First-principles data

| Compound | Space group | System | Method | ΔE_f [eV] |
|---|---|---|---|---|
| SrYCuS3 | Cmcm, No. 63 | neutral yttrium vacancy, 36-atom cell, μ_i = μ_i(pure element) | PET-MAD-S 1.6+D3(BJ) (machine-learned potential) | 8.65 |